Computed values

* Al4CO4 (aluminium tetraoxycarbide) (Cmc21), ε_[100] = -0.5%, uniaxial: HSE06 hybrid DFT theoretical minimum direct band gap 5.354 eV, median optical transition energy 10.91 eV, strain energy 0.237 meV per atom, uniaxial stress σ (positive in tension) -1.161 GPa
* Ba3CaO4 (Cmmm): HSE06 hybrid DFT theoretical minimum direct band gap 3.177 eV, hole eff. mass (directional harmonic avg.) 0.894 m_e
* Na2LiAsSe4 (I-4): HSE06 hybrid DFT theoretical minimum direct band gap 1.987 eV, hole eff. mass (directional harmonic avg.) 0.972 m_e, median optical transition energy 6.352 eV
* C7H5P (Pc), +1% uniaxial strain along [010]: HSE06+D3 (remark: doubtful: the cell may not be fully relaxed) theoretical minimum direct band gap 4.175 eV, hole eff. mass (directional harmonic avg.) 2.623 m_e, strain energy -0.045 meV per atom, uniaxial stress σ (positive in tension) 0.110 GPa
* InSc4N5 (I4/m): DFT (PBEsol) theoretical minimum direct band gap 1.435 eV
* Cs2InBiBr6 (Fm-3m): HSE06 hybrid DFT theoretical minimum direct band gap 1.351 eV, hole eff. mass (directional harmonic avg.) 0.111 m_e
* RbMgCuTe2 (I-4m2), ε_[110] = +3%, uniaxial: DFT (PBEsol) theoretical minimum direct band gap 1.583 eV
* 2H-tungsten telluride, ε_[11-20] = -1.5%, uniaxial: HLE17 theoretical minimum direct band gap 1.007 eV